DFT results

With r²SCAN, we obtain for Ga2BAs3 (space group I-4m2) (+3% biaxial strain in the (001) plane) a volume per atom of 20.3 Å3/atom. With revTPSS, we obtain for orthorhombic MoAl (space group Pmma) (remark: doubtful: it includes the strain energy of another functional's geometry) an E$_{form}$ of -0.11 eV per atom.